DFT results

compound; symmetry; case; method; remark; result
amorphous InGaZnO4 of low density (5.53 g/cm³); -; "Ga atom (neighbours O at 1.80, 1.80, 1.88 and 1.91 Å; nearest metal Zn at 2.97 Å; 2.62 Å from the defect) at an O vacancy (charge +2; the missing O was bonded to 2 In and 1 Ga; nearest metals In at 2.1 Å, In at 2.5 Å, Ga at 2.6 Å, Ga at 3.2 Å and Zn at 3.6 Å)"; DFT (r2SCAN); "such values missed their lab check; a learned potential made the glass; includes a lasting rearrangement of the glass"; "gallium-71 quadrupolar coupling C_Q -27.8 MHz; electric-field-gradient (EFG) asymmetry η 0.76"
triclinic ordered Hf0.5Zr0.5O2; P-1; Cr substituting for Hf (CrHf), atomically ordered alloy; DD-RSH-CAM; "a further charge may be stable; this method missed its lab check"; "highest thermodynamically stable charge state 1 e; lowest stable charge state -2 e"
hydroxylated α-cristobalite SiO2(101) with 4.9 single silanols per nm²; -; "reaction O-SiMe2(NMe2)* → O-SiHMe2* + MeN=CH2 (β-hydride elimination; following O-H* + SiMe2(NMe2)2 → O-SiMe2(NMe2)* + HNMe2; the grafted Si is bonded to one O of the surface), surface cell area 1.63 nm²"; ωB97M-V//r²SCAN+rVV10; not checked against measurements; "overall reaction energy, products separated 2.34 eV; ΔEr to the adsorbed product state, prior to desorption 2.08 eV; E_des of the gaseous product 0.26 eV"
acetylacetone (enol) adsorbed on amorphous HfO2 with 6.7 OH per nm²; -; molecular adsorption, coverage 0.84 nm⁻²; r²SCAN+rVV10; one small patch, and a learned potential made the glass; "d_min(O_ads-Hf_surf) 2.37 Å; largest O-H bond length change, adsorbed minus free molecule -0.042 Å; largest C-O bond length change, adsorbed minus free molecule 0.011 Å"
the reaction NH3* → NH2* + H* on Ru(0001) precovered with 1.3 dmpd per nm²; -; 1.59 nm² cell, dmpd: 2,4-dimethylpentadienyl; harmonic transition-state theory on rev-vdW-DF2; "this method missed its lab check on clean surfaces' barriers; any barrier to entering the layer is left out"; base-10 logarithm of the reaction probability per incident gas molecule at 300 °C, if not blocked by the layer -3.3
S solute at the Σ13 (510)/[001] symmetrical tilt grain boundary of bcc Mo; -; on the Mo site under the strongest compression, 1 solute/0.76 nm²; DFT (r2SCAN); this method missed its lab check; ΔE_seg (bulk Mo substitutional reference, negative = exothermic segregation) -1.37 eV
bare TiN(100); -; "MoO2Cl2 adsorbed on a full inhibitor layer of HCOOH (bound by HCOOH → CHO2* + ½ H2; 5.6 per nm²), 1.78 nm² cell, gas at 10 Pa"; transition-state theory on r²SCAN+rVV10; "not checked against measurements; with estimated vibrations"; log10 of the fractional coverage of physisorbed or chemisorbed intact molecules in equilibrium with the gas at 400 °C, not counting reactions -8.9